DFT results

## Cu [Fm-3m], free-standing 4.05 nm thick (110) film, 32 atomic layers, 300 K, current along [1-10], by projection on atomic spheres
r2SCAN results
relative surface-state contribution to the ballistic conductance (states with over 75% weight within 5 Å of the surface): 1 %

## bare Mo(110), Ti atom (in C6H18N3Ti; bonded to 3 N, and to 2 Mo of the surface) of the adsorbed product of the step Ti(NMe2)4 → Ti(NMe2)3* + NMe2*, coverage 0.89 per nm²
RPBE ΔSCF on r²SCAN+rVV10 geometries results
remark: its lab check passed, but had no case like this; its calibration, in a metal, may not carry over; the product may have lower forms; less sure for a transition metal in a compound
Ti 2p3/2 BE (vs. E$_{F}$, one-point calibration to experiment): 454.39 eV